La3MnAlS7 in P63, Lu substituting for La, 1 in 6
functional: r²SCAN
remark: not the ground state
net spin moment of the cell: 10 μB
largest spin moment on one atom: 4.386 μB

M-type GdTaO4 in C2/c, No. 15, bismuth incorporated on the tantalum sublattice, on 1 of 4 sublattice sites
functional: r²SCAN
net spin moment of the cell: 28 μB
largest spin moment on one atom: 6.932 μB

CuBiIn4Se8 in R3m, No. 160, neutral indium vacancy defect (4-fold site), 28-atom supercell
functional: GGA-PBEsol
remark: doubtful: the moment doesn't fit the electron count, so bands are partly filled on this k-mesh
net spin moment of the cell: 0.698 μB
largest spin moment on one atom: 0.086 μB

In5Al3P7As in R3m, Si substituting for P (site 6 of 7), 1 in 28
functional: r²SCAN
remark: doubtful: the moment doesn't fit the electron count, so bands are partly filled on this k-mesh
net spin moment of the cell: 0.556 μB
largest spin moment on one atom: 0.115 μB

tetragonal SrHfO3, sodium incorporated on the hafnium sublattice, with 25% sodium
functional: DFT-LDA
remark: doubtful: the moment doesn't fit the electron count, so bands are partly filled on this k-mesh
net spin moment of the cell: 1.102 μB
largest spin moment on one atom: 0.269 μB

Mn2CoAl in F-43m, No. 216, cadmium incorporated on the aluminum sublattice, on 1 of 8 sublattice sites
functional: HSE
remark: doubtful: the run may have ended in a false, metastable or unconverged electronic or spin state
net spin moment of the cell: 65 μB
largest spin moment on one atom: 3.777 μB

CsH6AsC2Se2 in C2/c, neutral As vacancy, 48-atom cell
functional: r²SCAN
net spin moment of the cell: 1 μB
largest spin moment on one atom: 0.201 μB

Ba3SrNb2O9 in P-3m1, Re substituting for Nb, 16.7% Re
functional: GGA-PBEsol
net spin moment of the cell: 2 μB

WFe4Al in F-43m, No. 216, tin incorporated on the aluminum sublattice, on 1 of 4 sublattice sites
functional: GGA-PBEsol
remark: doubtful: two programs disagree under PBEsol
net spin moment of the cell: 23.2 μB

Cd5ZnS6 in P31m, No. 157, nitrogen incorporated on the sulfur sublattice (site 1 of 3), on 1 of 18 sublattice sites
functional: DD-r2SCANH
remark: doubtful
net spin moment of the cell: 1 μB
largest spin moment on one atom: 0.391 μB

BaSnO3 in Imma, No. 74, gallium incorporated on the tin sublattice, on 1 of 6 sublattice sites
functional: r²SCAN
remark: doubtful
net spin moment of the cell: 0.993 μB

VBr2I in Cmcm, No. 63, chlorine incorporated on the bromine sublattice, on 1 of 16 sublattice sites
functional: r2SCAN+D3(BJ)
net spin moment of the cell: 16 μB
largest spin moment on one atom: 1.944 μB